Rb3Sb2Br9 in P-3m1, (10-12) surface plane, half a layer of Br termination above Sb by r2SCAN+rVV10 → calculated surface band gap 1.97 eV
NaZnPO4 in P21/c, F on O's site, site 4e at 0.42 0.17 0.07, in the growth that favours it most by r2SCAN with HSE06 band edges → E_f(q = +1, E_F = E_VBM) -2.27 eV, E_f(q = 0, E_F = E_VBM) 2.47 eV, E_f(q = -1, E_F = E_VBM) 5.68 eV
CdMg2S3 in Fdd2, Al at the Mg position, site 8a at 0 0 0, in the growth that favours it most by r2SCAN with HSE06 band edges → E_f(q = +1, E_F = E_VBM) -2.41 eV, E_f(q = 0, E_F = E_VBM) 1.09 eV, E_f(q = -1, E_F = E_VBM) 5.31 eV
WC-type tantalum nitride, dilute Mn impurity by r2SCAN meta-GGA (remark: it replaces Ta; with a chemical potential of -1.59 eV for the replaced atom) → enthalpy of dissolution of the solute from its elemental form 0.45 eV
gallium nitride, defect pair of S at the N position and B at the Ga position by HSE06 hybrid DFT → E_bind for B_Ga^× + S_N^• → (B_Ga–S_N)^• (energy cost of separating the pair) 0.80 eV
aluminum molybdate in Pbcn, Al-on-Mo antisite defect, site 8d at 0.15 0.1 0.38 by HSE06 hybrid DFT → trap level E_t − E_v (2−/3−) 4.28 eV, trap depth E_c − E_t (2−/3−) 1.00 eV
ordered TiGe0.25Si0.75 in P2_1/m, (001) surface plane, half a layer of Ge termination above Si and, on the other side, half a layer of Ge termination above Ti by r2SCAN meta-GGA → average surface energy of the two slab faces 2.29 J/m², azimuthally averaged mean surface stress (tensile > 0) 2.2 N/m
pyrite-type ZnSe2 in Pa-3, (110) surface, ending in ZnSe2 (out of Zn2Se2) over Se, from the bulk band edges by r2SCAN meta-GGA → electron affinity (EA) 3.98 eV